Compound	System	Method	Remark	Result
B replacing Si at the (011) twin boundary in C54-phase TiSi2	substituted atom: Si, distance to boundary plane: 2.0 Å, area per solute: 1.13 nm², axis convention: a < b < c	r2SCAN meta-GGA	not checked against measurements	impurity segregation energy with respect to a substitutional lattice site in bulk TiSi2 (negative if bound) -0.12 eV
Si substituting for Ti at the coincidence interface of C54 TiSi2(001) with Si-terminated 3C-SiC(111)	substituting for Ti 3.4 Å from the interface plane, one antisite atom per 0.59 nm², matched at 3:7 surface cells, rotated by 10.7°, SiC strained by 1.6% and 1%, with a the shortest axis and c the longest	r2SCAN meta-GGA	not checked against measurements; an idealized interface, with no sites tried inside the SiC	impurity segregation energy with respect to a substitutional lattice site in bulk TiSi2 (negative if bound) -1.32 eV
P substituting for Ti at the coincidence interface of C54 TiSi2(001) with Ti-terminated TiN(111)	one solute atom per 1.38 nm², matched at 7:19 surface cells, rotated by 4.2°, TiN strained by -3.1% and -3.6%, with a the shortest axis and c the longest	GGA-PBEsol	not checked against measurements; an idealized interface, with no sites tried inside the TiN; the host has moments that may be an artifact; the interface was relaxed in a higher electronic state	min E_seg vs. substitutional solute in bulk TiSi2 (E_seg < 0: segregation favored) -3.45 eV
Mn-for-Ti substitution at the coherent TiSi2(C54)(001)/O-terminated SiO2(α-quartz)(0001) interface	substituting on the most compressed Ti site, one solute atom per 0.59 nm², matched at 1:1 surface cells, rotated by 0.1°, SiO2 strained by -2.9% and -3.4%, with a the shortest axis and c the longest	r2SCAN meta-GGA	not checked against measurements; an idealized interface, with no sites tried inside the SiO2	impurity segregation energy with respect to a substitutional lattice site in bulk TiSi2 (negative if bound) 0.03 eV
S substituting for Ti at the coincidence interface of C54 TiSi2(001) with Ru(0001)	one solute atom per 0.79 nm², matched at 1:3 surface cells, rotated by 29.9°, Ru strained by 2% and 1.4%, with a the shortest axis and c the longest	RPBE	not checked against measurements; an idealized interface, with no sites tried inside the Ru	min E_seg vs. substitutional solute in bulk TiSi2 (E_seg < 0: segregation favored) -1.29 eV
S substituting for Si at the coincidence interface of C54 TiSi2(001) with two sheets of graphene	substituting for Si 1.7 Å from the interface plane, one solute atom per 0.59 nm², matched at 1:4 surface cells, rotated by 0.1°, graphene strained by -2.8% and -3.4%, with a the shortest axis and c the longest	r²SCAN+rVV10	not checked against measurements; an idealized interface, with no sites tried inside the graphene	impurity segregation energy with respect to a substitutional lattice site in bulk TiSi2 (negative if bound) -1.01 eV
S substituting for Ti at the metastable form of the coincidence interface of C54 TiSi2(001) with N-terminated wurtzite AlN(000-1)	substituting for Ti 1.0 Å from the interface plane, one solute atom per 0.79 nm², matched at 4:9 surface cells, rotated by 0.1°, AlN strained by 2.5% and 1.9%, with a the shortest axis and c the longest	r2SCAN meta-GGA	not checked against measurements; an idealized interface, with no sites tried inside the AlN; the clean interface may be only metastable; the solute relaxes over 1 Å off that site	impurity segregation energy with respect to a substitutional lattice site in bulk TiSi2 (negative if bound) -3.45 eV